[r²SCAN] Cu₂In₂O₅ in Pna2₁, (001) face, outermost layer O, subsurface In, from the bulk band edges: electron affinity = 4.43 eV
[r²SCAN] MgBeS₂ in I-42d, (101) face, outermost layer a half layer of S, subsurface Mg, from the bulk band edges: electron affinity = 2.93 eV
[HSE] Sr4CaO5 in I4/m, (110) surface, ending in SrO over SrO and CaO, from the bulk band edges: electron affinity = -0.53 eV
[HSE] Gd3Y13O24 in C2, (001) surface, ending in YO3 over 2 Y, from the bulk band edges: electron affinity = 0.20 eV
[r²SCAN] MgZrN2 in I41/amd, (001) surface, ending in N over MgZr, from the bulk band edges: electron affinity = 3.36 eV
[r²SCAN] Ba₂TaO₃N in Cmcm, (011) face, outermost layer Ba₂TaO₃N, subsurface Ba₂TaO₃N, from the bulk band edges: electron affinity = 1.88 eV
[r²SCAN] TiAuIn in F-43m, (100) face, outermost layer a half layer of Au, subsurface TiIn, from the bulk band edges: electron affinity = 4.10 eV
[HSE] K₂NaGaP₂ in Ibam, (101) face, outermost layer P, subsurface K₂NaGa, from the bulk band edges: electron affinity = 1.51 eV
[HSE] Ag2Al2Te3S in C2, (110) surface, ending in Ag over Te, from the bulk band edges: electron affinity = 3.50 eV
[r²SCAN+rVV10] Ba2Mn2Sb2O in P63/mmc, (0001) surface, ending in Mn over Sb, from the bulk band edges: electron affinity = 3.84 eV
[HSE] ordered Ge₀.₄₃₇₅Si₀.₅₆₂₅ in P1, (10-4) face, outermost layer Ge₄Si₄, subsurface Ge₃Si₅, from the bulk band edges: electron affinity = 3.99 eV
[HSE] CaSnO₂S in P4mm, (100) face, outermost layer a half layer of SnOS, subsurface CaO, from the bulk band edges: electron affinity = 4.77 eV
[r²SCAN] Y3Cu3Sb4 in I-43d, (211) surface, ending in Cu over Sb, from the bulk band edges: electron affinity = 4.66 eV
[HSE] ordered In₀.₇₅Al₀.₂₅Sb in I-42m, (110) face, outermost layer Sb, subsurface 2 In, from the bulk band edges: electron affinity = 4.07 eV
[r²SCAN] Gd2ZnO4 in C2/m, (311) surface, ending in Gd2ZnO over 3 O, from the bulk band edges: electron affinity = 1.64 eV
[HSE] BiNbO4 in P-1, (001) surface, ending in O over Bi, from the bulk band edges: electron affinity = 3.67 eV
[r²SCAN] SrGeO3 in P21/c, (012) surface, ending in O over 3 O, from the bulk band edges: electron affinity = 2.71 eV
[r²SCAN] Ba₂Bi₂O₅ in P2₁/c, (10-1) face, outermost layer BaO, subsurface Bi, from the bulk band edges: electron affinity = 1.76 eV
[HSE] K₂H₇P₃O₉ in P-1, (101) face, outermost layer H (out of HO), subsurface O, H, HO, P, O (out of HO) and P, from the bulk band edges: electron affinity = -0.31 eV
[HSE] Sr4RuO6 in R-3c, (10-11) surface, ending in O over 2 Sr, from the bulk band edges: electron affinity = 0.79 eV
[r²SCAN] ordered PbZr₀.₇₅Ti₀.₂₅O₃ in I4mm, (100) face, outermost layer a half layer of Pb₄O₄, subsurface Zr₃TiO₈, from the bulk band edges: electron affinity = 2.92 eV
[r²SCAN] Sr₃ZnPtO₆ in R-3c, (01-12) face, outermost layer O, subsurface SrZn, from the bulk band edges: electron affinity = 1.81 eV
[HSE] Ba₃Al₂P₄ in Pnma, (011) face, outermost layer Ba, subsurface AlP, from the bulk band edges: electron affinity = 1.97 eV
[HSE] cadmium sulfide (CdS) in P6₃mc, (21-30) face, outermost layer CdS, subsurface CdS, from the bulk band edges: electron affinity = 4.61 eV [experimental value: CdS (wurtzite, P63mc): electron affinity 4.73 eV]
[HSE] Li₅NBr₂ in Immm, (011) face, outermost layer LiBr, subsurface Li, from the bulk band edges: electron affinity = 1.26 eV
[HSE] Zr₂Pd₂GaBi in I-42d, (001) face, outermost layer 2 Pd, subsurface Zr, from the bulk band edges: electron affinity = 3.66 eV
[HSE] PbSb2O6-type manganese antimonate, (10-11) face, outermost layer O, subsurface O and Sb, from the bulk band edges: electron affinity = 4.93 eV
[HSE] Sr₂NdBiO₆ in P2₁/c, (010) face, outermost layer O, subsurface O and SrO, from the bulk band edges (remark: 4f levels left out): electron affinity = 3.39 eV
[r²SCAN+rVV10] CuSeO₄·5H₂O in P-1, (011) face, outermost layer O (out of OH₂), subsurface 2 H (out of OH₂) and H, from the bulk band edges: electron affinity = 4.93 eV
[r²SCAN+rVV10] MgHg₂Te₃ in Cmc2₁, (110) face, outermost layer MgHgTe₂, subsurface MgHgTe₂, from the bulk band edges: electron affinity = 4.62 eV
[r²SCAN] ordered Ba₀.₇₅Sr₀.₂₅F₂ in I4/mmm, (110) face, outermost layer BaSrF₄, subsurface Ba₂F₄, from the bulk band edges: electron affinity = 0.06 eV
[r²SCAN+rVV10] CaBiCuSe₃ in P2₁/m, (10-1) face, outermost layer Ca, subsurface Se, from the bulk band edges: electron affinity = 2.44 eV